{"compound": "amorphous InGaZnO4 (cooled at 3 K/ps)", "system": "O atom (neighbours Zn at 1.84 Å (which has 4 O), Ga at 1.88 Å (5 O), In at 2.14 Å (6 O); 2.32 Å from the defect) at an O vacancy (charge 0; the missing O was bonded to 1 In, 1 Ga and 2 Zn; nearest metals Ga at 1.6 Å, Zn at 1.9 Å, Zn at 2.5 Å, In at 2.5 Å and Ga at 3.5 Å)", "method": "HSE06 on r2SCAN geometries", "remark": "such values missed their lab check; a learned potential made the glass", "¹⁷O quadrupole coupling C_Q (eQV_zz/h) [MHz]": -2.85, "EFG asymmetry parameter η": 0.77}